Computed values

Calculations on Rb2MgGeBr6 in Fm-3m, cubic with r2SCAN+rVV10 yield an occupied Br 4p band centre relative to the VBM of -1.92 eV.
Calculations on K2PbCuCl6 in P21/c, monoclinic with r2SCAN+U+rVV10 yield an occupied Cu 3d band centre relative to the VBM of -3.82 eV, a number of electrons in occupied 3p states per Cl atom of 5.6 and an occupied Cl 3p band centre relative to the VBM of -2.12 eV.
Calculations on Tl3LaPu2Te6 in C2/m, monoclinic with r2SCAN+rVV10 yield an occupied Te 5p band centre relative to the VBM of -1.98 eV.
With r2SCAN+rVV10, we obtain for RbCaInCl6 in P-31c an occupied Cl 3p band centre relative to the VBM of -0.83 eV.
With r2SCAN+rVV10, we obtain for Rb2LiYSb2 in Ibam an occupied Sb 5p band centre relative to the VBM of -1.16 eV.
Calculations on Rb3Mg2PaSe6 in C2/m, monoclinic with r2SCAN+rVV10 yield an occupied Se 4p band centre relative to the VBM of -1.34 eV.
Calculations on C18H48GeSi3Sn in R3, rhombohedral with r2SCAN+rVV10 yield an occupied Ge 4p band centre relative to the VBM of -1.07 eV, a number of electrons in occupied 3p states per Si atom of 2.1, a number of electrons in occupied 2p states per C atom of 3.5, an occupied C 2p band centre relative to the VBM of -4.16 eV, a number of electrons in occupied 1s states per H atom of 0.6 and an occupied H 1s band centre relative to the VBM of -4.43 eV.
Calculations on Rb2CaYbBi2 in P-4m2, tetragonal with r2SCAN+rVV10 yield an occupied Bi 6s band centre relative to the VBM of -10.70 eV, a number of electrons in occupied 6p states per Bi atom of 4.5 and an occupied Bi 6p band centre relative to the VBM of -2.10 eV.
With r2SCAN+U+rVV10, we obtain for HgInVCl6 in C2, monoclinic an occupied V 3d band centre relative to the VBM of -2.60 eV, a number of electrons in occupied 3p states per Cl atom of 5.4 and an occupied Cl 3p band centre relative to the VBM of -3.26 eV.
Calculations on CsGaAsH in P3m1, trigonal with r2SCAN+rVV10 yield an occupied As 4s band centre relative to the VBM of -9.79 eV, a number of electrons in occupied 4p states per As atom of 3.9, an occupied As 4p band centre relative to the VBM of -1.56 eV, a number of electrons in occupied 1s states per H atom of 1.3 and an occupied H 1s band centre relative to the VBM of -3.89 eV.
Calculations on Cs4TlCl6 in R-3, rhombohedral with r2SCAN+rVV10 yield an occupied Cl 3p band centre relative to the VBM of -1.92 eV.
Calculations on Rb3AcSb2Se6 in C2/m, monoclinic with r2SCAN+rVV10 yield an occupied Sb 5s band centre relative to the VBM of -7.65 eV, a number of electrons in occupied 5p states per Sb atom of 2.3, a number of electrons in occupied 4p states per Se atom of 4.8 and an occupied Se 4p band centre relative to the VBM of -1.71 eV.
With r2SCAN+rVV10, we obtain for Cs2LiAmI6 in Fm-3m, cubic an occupied I 5p band centre relative to the VBM of -1.64 eV.
With r2SCAN+rVV10, we obtain for BiAtCl4 in C2/c, monoclinic an occupied Cl 3p band centre relative to the VBM of -2.83 eV.
Calculations on Ba3Al2Bi4 in C2/c, monoclinic with r2SCAN+rVV10 yield an occupied Bi 6p band centre relative to the VBM of -1.94 eV.
With r2SCAN+rVV10, we obtain for ZrSnTe3 in Pnma, orthorhombic an occupied Te 5s band centre relative to the VBM of -11.09 eV, a number of electrons in occupied 5p states per Te atom of 4.4 and an occupied Te 5p band centre relative to the VBM of -2.55 eV.
With r2SCAN+U, we obtain for Na2AgCeBr6 in C2, monoclinic an occupied Br 4p band centre relative to the VBM of -2.37 eV.
With r2SCAN+rVV10, we obtain for AuAlTe2 in P-1 an occupied Te 5p band centre relative to the VBM of -2.67 eV.
With r2SCAN+rVV10, we obtain for SrLa2Te4 in I-42d an occupied Te 5p band centre relative to the VBM of -1.91 eV.
With r2SCAN+rVV10, we obtain for Bi8AuAsCl9 in P21/c, monoclinic an occupied As 4s band centre relative to the VBM of -10.09 eV, a number of electrons in occupied 4p states per As atom of 3.6, an occupied As 4p band centre relative to the VBM of -2.08 eV, a number of electrons in occupied 3p states per Cl atom of 5.5 and an occupied Cl 3p band centre relative to the VBM of -2.83 eV.
With r2SCAN+rVV10, we obtain for NaZnSbS3 in P21/m an occupied S 3p band centre relative to the VBM of -2.33 eV.
Calculations on GdCuSnTe3 in Cmcm, orthorhombic with r2SCAN+rVV10 yield an occupied Sn 5s band centre relative to the VBM of -6.29 eV, a number of electrons in occupied 5p states per Sn atom of 1.7, a number of electrons in occupied 5s states per Te atom of 1.8, an occupied Te 5s band centre relative to the VBM of -11.18 eV, a number of electrons in occupied 5p states per Te atom of 4.5 and an occupied Te 5p band centre relative to the VBM of -2.64 eV.
With r2SCAN+rVV10, we obtain for SrYCuTe3 in P21/m, monoclinic an occupied Te 5p band centre relative to the VBM of -2.74 eV.
With r2SCAN+rVV10, we obtain for Cs2KScBr6 in Fm-3m, cubic an occupied Br 4p band centre relative to the VBM of -1.14 eV.
Calculations on In2I2Br in P1 with r2SCAN+rVV10 yield an occupied Br 4p band centre relative to the VBM of -2.95 eV.
With r²SCAN, we obtain for Y12SnSi4S28 in P1, triclinic an occupied S 3p band centre relative to the VBM of -2.29 eV.
With r2SCAN+rVV10, we obtain for K2HfI2Br4 in I4/mmm, tetragonal an occupied Br 4p band centre relative to the VBM of -1.82 eV.
With r2SCAN+rVV10, we obtain for Tl8SeI3Cl3 in R-3m an occupied I 5p band centre relative to the VBM of -1.86 eV, a number of electrons in occupied 3p states per Cl atom of 5.4 and an occupied Cl 3p band centre relative to the VBM of -2.88 eV.
Calculations on TlSrMnBr6 in P-3, trigonal with r2SCAN+U+rVV10 yield an occupied Br 4p band centre relative to the VBM of -1.82 eV.
With r2SCAN+rVV10, we obtain for RbMgInAs2 in C2/m an occupied As 4s band centre relative to the VBM of -9.89 eV, a number of electrons in occupied 4p states per As atom of 4.3 and an occupied As 4p band centre relative to the VBM of -1.69 eV.
Calculations on Cs3Lu2Cl9 in R-3c, rhombohedral with r2SCAN+rVV10 yield an occupied Cl 3p band centre relative to the VBM of -1.10 eV.
Calculations on Cs2ThI2Br4 in I4/mmm, tetragonal with r2SCAN+rVV10 yield an occupied I 5p band centre relative to the VBM of -0.87 eV, a number of electrons in occupied 4p states per Br atom of 5.4 and an occupied Br 4p band centre relative to the VBM of -1.53 eV.